Calculated properties

PBEsol gives a Fe-for-Mo substitution in a sheet of MoSe₂ (at an equibiaxial in-plane strain of +0.5%, 1 of every 12 replaced) a unit cell dimension a of 3.283 angstrom, an out-of-plane distance between the outermost atoms of 3.335 angstrom, an average distance from the dopant site to its 6 nearest neighbors of 2.399 angstrom and a relative change in area per atom of 0.000 %.

HSE06@PBE gives a (010)-oriented SnSiO₄ surface (Cmmm) (9.7-Å-thick slab) an ionization potential (IP) of 8.30 eV.

MACE-MPA-0+D3(BJ) (machine-learned potential) predicts that ZrSiN2O (Cc) has a Voigt–Reuss–Hill shear modulus of 37.53 GPa, a Hill Young's modulus EH of 101.9 GPa, a max. Γ phonon freq. (computed cell) of 861.0 cm-1, an isotropic Poisson ratio (VRH) of 0.357, an aggregate compressional wave velocity VP of 6.917 km s⁻¹ and a polycrystalline shear wave velocity of 3.258 km s⁻¹.

PET-OMat-S (machine-learned potential) gives a neutral Te-on-Bi antisite (site 2 of 2) in BiScSTe2 (R3m) (30-atom cell, from the pure elements) (remark: doubtful: it includes the strain energy of another functional's geometry) an E_form of 0.68 eV.

HSE06@PBE gives Cs₂NaBr₃ (P3̄m1) a computed minimum vertical band gap of 5.208 eV.

PET-OMat-S (machine-learned potential) predicts that Ga₃AsSb₂ (P3m1) has an enthalpy of formation of -0.18 eV/atom.

PW91 predicts that a neutral vacant N site (site 5 of 8) in GeSi₅N₈ (Pm) (28 atoms per supercell) (remark: doubtful) has a total spin moment per cell of 0.500 Bohr magnetons and a largest atomic spin magnetic moment of 0.137 Bohr magnetons.

Stillinger-Weber (force field) predicts that Cd6SeS2Te3 (P31m) has a cell volume per atom of 29.7 Å3/atom.